First-principles data

Li2Ag3In3 [Cm, no. 8], (001)-plane biaxial strain: -1.5%; PBE+D3(BJ); volume 17.9 Å³/atom
CoNiPI [P3m1, no. 156]; DFT (PBE); volume 21.0 Å³/atom
BaZnAsF [P4/nmm]; PBEsol+D3(BJ); volume 20.1 Å³/atom
Fe6PdNi [P4/mmm], -4.5% biaxial strain in the (001) plane; PET-OMat-S (machine-learned potential); volume 12.2 Å³/atom